compound	symmetry	case	theory	result
orthorhombic Mo2W3	Fmmm, no. 69	-	AM05	electronic density of states near the Fermi level (within about 0.2 eV) 0.531 states/eV per atom
monoclinic FeRuBi2O6	C2/m, no. 12	at p = 4.5 GPa	MACE-MPA-0 (machine-learned potential)	atomic volume 12.6 A^3/atom